Calculated properties

ZrSnSi₆C₄Ge₄ (space group Amm2); optB86b-vdW; density of states within about 0.4 eV of the Fermi level: 0.277 states/eV per atom